Simulation summary

SrMnIrGe2 (I-4m2) by r2SCAN meta-GGA => compression modulus 81 GPa
MnNiRhGa (F-43m) by r2SCAN meta-GGA => magnetic moment per atom 1.2 μ_B/atom
RbAgZrBr₆ (#163) by r²SCAN+rVV10 => conduction-band effective mass 3.20 m_e
LaPtCuAl₅ (#44) by r2SCAN meta-GGA => compression modulus 104 GPa
CsSrSbCl₆ (#149) by r²SCAN+rVV10 => zz component of the Cl electric-field-gradient tensor in its principal axis system 9.78 ×10²¹ V/m², EFG asymmetry parameter η at the Cl site 0.24, Cl quadrupolar coupling constant CQ (absolute value) 19.3 MHz, maximum chlorine nuclear quadrupole resonance (NQR) frequency 9.75 MHz
Ba12In3O4 (Im-3) by r²SCAN+rVV10 => ε″ (interband, 0.5 eV) 31, ε″ (interband, 0.75 eV) 24, ε″ (interband, 1 eV) 18, ε″ (interband, 1.25 eV) 12, ε″ (interband, 1.5 eV) 8.6, ε″ (interband, 2 eV) 8.9
LaPtBN (#129) by r2SCAN meta-GGA => volume-normalised absorption cross-section of a small spherical particle in water over 400–700 nm 17 μm²/μm³, volume-normalised absorption cross-section of a small spherical particle in water over 700–1350 nm 15 μm²/μm³
Li₂ZrS₃ (#12) by r2SCAN meta-GGA => hole effective mass at 2° from the normal to the ab plane 0.74 m_e, hole effective mass mh* at 2° from [100] 1.1 m_e, mh* along b 1.1 m_e
La₅Mg₈Sn₈ (#12) by r2SCAN meta-GGA => per-atom electron population of the occupied La(5d) states 2.2, DOS-weighted average of E − EF over occupied La 5d states -2.40 eV, per-atom electron population of the occupied La(4f) states 0.2, DOS-weighted average of E − EF over occupied La 4f states -1.55 eV, per-atom electron population of the occupied Sn(5s) states 1.5, DOS-weighted average of E − EF over occupied Sn 5s states -7.77 eV
GaTeI (#31) by r²SCAN shifted to the HSE06 gap with spin–orbit coupling => theoretical absorption edge offset above Eg 0.30 eV, threshold energy for direct absorption of 10 per micrometer 2.77 eV, 589 nm absorption coefficient due to k-conserving transitions 0.00 per μm, ideal PCE at 0.5 μm absorber thickness (direct transitions only) 14.2 %
C₃₀H₂₂F₁₀N₂O₄ (#2) by r²SCAN+rVV10 => average atomic basin volume of carbon from Bader analysis 8.7 Å3, average atomic basin volume of hydrogen from Bader analysis 5.9 Å3, average atomic basin volume of oxygen from Bader analysis 17.1 Å3, average atomic basin volume of nitrogen from Bader analysis 13.5 Å3, average atomic basin volume of fluorine from Bader analysis 15.8 Å3
Ba₂GeSe (#63) by r²SCAN+rVV10 => zz component of the Ge electric-field-gradient tensor in its principal axis system -15.4 ×10²¹ V/m², EFG asymmetry parameter η at the Ge site 0.59, Ge quadrupolar coupling constant CQ (absolute value) 72.9 MHz, maximum germanium nuclear quadrupole resonance (NQR) frequency 11.8 MHz, zz component of the Se electric-field-gradient tensor in its principal axis system 2.11 ×10²¹ V/m², EFG asymmetry parameter η at the Se site 0.18
Sr₂Pd₃Ga₄Sn (#115) by r2SCAN meta-GGA => plasma energy ħω_p 4.58 eV, √⟨v_F²⟩ 5.92 ×10⁵ m/s, interconnect figure of merit ρλ 14.3 ×10⁻¹⁶ Ω m², minimum plasma frequency 2.33 eV, highest plasma frequency ωp in any direction 5.37 eV, resistivity–mean free path product along the best axis 10.4 ×10⁻¹⁶ Ω m²
BaHg₄ (#139) by r2SCAN meta-GGA => Fermi-level density of states g(EF) in the presence of SOC 0.37 per eV per atom
Pd₁₃Se₂ (#2) by r2SCAN meta-GGA => shear modulus μ 24.6 GPa, Young's modulus 69.6 GPa, Poisson coefficient 0.42, density ρ 11 g/cm³, bulk modulus 131 GPa, universal anisotropy index A^U 4.6
C20H28CoNa2O26 (P-1) by r²SCAN+U+rVV10 => Co quadrupolar coupling constant CQ (absolute value) 101 MHz, maximum cobalt nuclear quadrupole resonance (NQR) frequency 21.4 MHz
SnSbSe2Br (P21/m), 121Sb Mössbauer spectrum by r²SCAN+rVV10 => Sb IS vs. InSb -6.27 mm/s, electric quadrupole interaction parameter eQV_zz for antimony 9.89 mm/s, zz component of the Sb electric-field-gradient tensor in its principal axis system -22.5 ×10²¹ V/m², EFG asymmetry parameter η at the Sb site 0.08
K2LiMnO4 (C2/m) by HSE06 hybrid DFT => max abs(m) in Mn atomic spheres 1.56 Bohr magnetons
La8SnAs5 (I-4) by r²SCAN+rVV10 => g(EF) 0.82 per eV per atom
Nb₂IrS₆ (#12) by r²SCAN+rVV10 => ε″ (interband, 0.5 eV) 5.8, ε″ (interband, 0.75 eV) 1.3, ε″ (interband, 1 eV) 2.1, ε″ (interband, 1.25 eV) 3.4, ε″ (interband, 1.5 eV) 3.7, ε″ (interband, 2 eV) 4.2
ErV₂Ga₄ (#139) by r2SCAN meta-GGA => plasma energy ħω_p 2.64 eV, √⟨v_F²⟩ 2.91 ×10⁵ m/s, interconnect figure of merit ρλ 22.8 ×10⁻¹⁶ Ω m², minimum plasma frequency 2.10 eV, highest plasma frequency ωp in any direction 2.87 eV, resistivity–mean free path product along the best axis 18.6 ×10⁻¹⁶ Ω m²
MgCr2Se4 (Fd-3m) by r2SCAN meta-GGA => average Bader charge of Mg 1.64 e, average Bader charge of Cr 1.30 e, average Bader charge of Se -1.06 e
TiGe (#62) by HSE06 hybrid DFT => theoretical band-gap energy 0.0 eV
Fr₂Mg₂S₃ (#12) by r²SCAN+rVV10 shifted to the HSE06 gap => threshold energy for direct absorption of 1 per micrometer 3.70 eV, theoretical absorption edge offset above Eg 0.58 eV, threshold energy for direct absorption of 10 per micrometer 4.50 eV, 589 nm absorption coefficient due to k-conserving transitions 0.00 per μm, ideal PCE at 0.5 μm absorber thickness (direct transitions only) 1.4 %